DFT results

At the r2SCAN+rVV10 with HSE06 band edges level, an YNiSb (110)/tin dioxide (110) stack shows a VBO (YNiSb − SnO₂) of 3.29 eV and a CBO (YNiSb − SnO₂) of 0.842 eV.
At the r2SCAN+rVV10 level, rhombohedral lanthanum aluminate (101̄4) on zirconium triselenide (001) shows a work of separation per unit area of 0.398 J m⁻², a shortest interatomic distance across the interface of 3.16 Å and an interface dipole of 0.210 eV.
At the HSE06 with spin–orbit coupling level, the interface of InAs₀.₉₃₇₅P₀.₀₆₂₅ with In₀.₆₂₅Ga₀.₃₇₅As₀.₅P₀.₅, strained to InP (001) shows a CBO (In₀.₆₂₅Ga₀.₃₇₅As₀.₅P₀.₅ − InAs₀.₉₃₇₅P₀.₀₆₂₅) of 0.320 eV, a VBO (InAs₀.₉₃₇₅P₀.₀₆₂₅ − In₀.₆₂₅Ga₀.₃₇₅As₀.₅P₀.₅) of 0.272 eV, a calculated E_g(InAs₀.₉₃₇₅P₀.₀₆₂₅) of 0.388 eV and a calculated E_g(In₀.₆₂₅Ga₀.₃₇₅As₀.₅P₀.₅) of 0.980 eV.
According to r2SCAN+rVV10, YbPd (110) on ditantalum nitride (101̄0) has a work of separation per unit area of 2.79 J m⁻², a shortest interatomic distance across the interface of 2.40 Å and a contact potential difference of -0.945 eV.
According to r2SCAN+rVV10, ruthenium disulfide (100) on tetragonal barium titanate (100) has a work of separation per unit area of 0.999 J m⁻², a shortest interatomic distance across the interface of 2.58 Å and an interface dipole of -0.830 eV.
At the r2SCAN+rVV10 level, the interface between titanium aluminide (101) and C-terminated Ti₃AlC (111) (antiperovskite type) shows an interface separation energy of 4.55 J m⁻², a work of adhesion (capped at twice the metal surface energy) of 4.09 J m⁻², a wetting angle θ of 0 ° and a metal–substrate distance of 1.21 Å.
At the r2SCAN+rVV10 with HSE06 band edges level, a magnesium germanide (110)/ruthenium monosilicide (110) stack shows a VBO (Mg₂Ge − RuSi) of -0.372 eV and a CBO (Mg₂Ge − RuSi) of -0.647 eV.
According to r2SCAN+rVV10, yttrium diboride (112̄0) on InGaSb₂ (100) [zincblende (110)] has a shortest interatomic distance across the interface of 2.07 Å and an interface dipole of -1.23 eV.